Calculated properties

compound, symmetry, system, method, remark, result
amorphous SiO2 with 4.1 OH/nm², -, "bis(ethylbenzene)molybdenum adsorbed on a full inhibitor layer of acetic acid (bound by AcOH + OH* → C2H3O2* + H2O; 3.4 per nm²), 1.45 nm² cell, gas at 10 Pa", transition-state theory on HSE06-D3(BJ)//r2SCAN+rVV10, not checked against measurements; one patch of a glass that a learned potential made; the slab has a lower form; with estimated vibrations, "common logarithm of the fraction of sites occupied by the intact molecule at equilibrium at 250 °C, disregarding reactions -8.3"
amorphous InGaZnO4, -, "O atom (bonded to 1 In, 1 Ga and 2 Zn; 3.91 Å from the defect) at interstitial H (charge +1; as a hydroxyl; nearest metals Zn at 2.2 Å, Zn at 2.4 Å, Zn at 2.7 Å, In at 2.7 Å and In at 2.9 Å)", HSE06 on r2SCAN geometries, such values missed their lab check; a learned potential made the glass, ¹⁷O quadrupolar coupling constant C_Q -1.36 MHz
cubic ScAl3, "Pm-3m, No. 221", "iodine at an interstitial site, most stable site, I takes a site of Al and pushes that atom out, I next to 10 Al and 4 Sc, host Al displaced off the lattice sites, I taken from I2 gas", DFT (r2SCAN), "not checked against measurements; the small cell strains the interstitial, raising its energy", energy of solution ΔE_sol (ZPE not included) 5.55 eV; zero-point-corrected energy of solution ΔE_sol 5.56 eV
gaseous Mo(CO)2(NO), -, name: dicarbonyl(nitrosyl)molybdenum, CCSD(T)//ωB97X-D3(BJ), not checked against measurements; spin-contaminated; lacks the spin-orbit correction, E(neutral) − E(anion) with both at the neutral equilibrium geometry 1.43 eV
"amorphous multicomponent oxide with In, Ga and Zn cations in a mole ratio of 1:1:2", -, "O atom (bonded to 2 In and 2 Zn; 3.01 Å from the defect) at an O vacancy (charge +2; the missing O was bonded to 2 In and 2 Zn; nearest metals Zn at 1.7 Å, In at 2.6 Å, Ga at 3.0 Å, Zn at 3.1 Å and Zn at 3.2 Å)", HSE06 on r2SCAN geometries, such values missed their lab check; a learned potential made the glass; includes a lasting rearrangement of the glass, ¹⁷O quadrupolar coupling constant C_Q -1.87 MHz
"amorphous multicomponent oxide with In, Ga and Zn cations in a mole ratio of 1:2:1", -, "In atom (bonded to 5 O at 2.04 to 2.28 Å), defect-free, quenched sample 3", r2SCAN with semicore states, "such values missed their lab check, which had only other elements; a learned potential made the glass", ¹¹⁵In quadrupole coupling C_Q (eQV_zz/h) 278 MHz
cubic NiSi2, "Fm-3m, No. 225", gallium substituting for nickel, DFT (r2SCAN), not checked against measurements, "one third of the trace of the isotropic elastic dipole tensor, Tr(P)/3 (positive if the defect expands the lattice) 14.9 eV"
B4 ZnO, -, "selenium substituting for oxygen, neutral, 1e20 defects/cm³", PBEsol (partly with r2SCAN force constants) + T-matrix and Boltzmann transport, the same calculation in r2SCAN missed its lab check, mode-averaged phonon-defect scattering rate at ν = 1.5 THz 13 ns⁻¹; mode-averaged phonon-defect scattering rate at ν = 2 THz 120 ns⁻¹; mode-averaged phonon-defect scattering rate at ν = 3 THz 44 ns⁻¹; mode-averaged phonon-defect scattering rate at ν = 4 THz 42 ns⁻¹
reaction CH3CCl3(g) → CCl3(g) + CH3(g), -, "parent molecule: 1,1,1-trichloroethane", r2SCAN-D4//ωB97X-D3(BJ), not checked against measurements, BDE at 0 K 3.25 eV
SiF2CH3 on Ru(0001), -, -, RPBE//rev-vdW-DF2, the same calculation in rev-vdW-DF2 missed its lab check, "E_form using CH4, SiH4, HF and H2 gases as references -2.41 eV"
wurtzite GaN, "P63mc, No. 186", "iridium at an interstitial site, net spin 0 μB at charge +1 and 1 μB at charge 0", DD-r2SCAN, "a lower electronic state was found; from an extrapolated curve; such barriers missed their lab check, and real ones can be far lower", classical barrier for hole capture at charge state 0 (configuration-coordinate diagram) 0.75 eV
aqueous cleavage of the Si-N bond of SiH2(NH2)-NHSiH3 (a cluster model of hydrogen-rich nitride or polysilazane) by F⁻, -, "3 further explicit waters, etchant at 1 mol/L, an alternative to the lowest path found, associative path", ωB97M-V/C-PCM//B3LYP-D4, "this method missed its lab check; rough, as a constrained structure stands in for a saddle; ωB97M-V's Si-N barriers are far below those from measured etch rates", largest free energy barrier at 25 °C measured from the reactants or any preceding minimum 70.7 kJ mol⁻¹